We ran hybrid DFT (HSE06) on Cr on Mg's site in MgO [Fm-3m] (in its lowest form at each charge) (remark: the supercell may bias an open shell's anisotropy; not checked against measurements) and found that its ΔE^f (q = 0, hydrostatic, ΔV/V_0 = -1.5%) is 47 meV, its ΔE^f (q = 0, hydrostatic, ΔV/V_0 = +1.5%) is -45 meV, its ΔE_f at -2% biaxial strain in the (001) plane, lowest-energy defect orientation, q = 0 is -61 meV, its ΔE_f at +2% biaxial strain in the (001) plane, lowest-energy defect orientation, q = 0 is -159 meV, its strain-induced shift in formation energy for the lowest-energy defect orientation, uniaxial stress along [110], -1% strain, q = 0 is -16 meV and its strain-induced shift in formation energy for the lowest-energy defect orientation, uniaxial stress along [110], +1% strain, q = 0 is -39 meV.
We ran RPBE//r2SCAN+rVV10 on tricarbonyl(2,3-dimethylbutadiene)ruthenium adsorbed on Mo(110), with half a layer of O in threefold hollows (2×1) (1.12 nm² cell) (remark: not checked against measurements; includes a rearrangement of the surface) and found that its ΔE_ads for the molecularly adsorbed state (negative = stable) is 0.68 eV.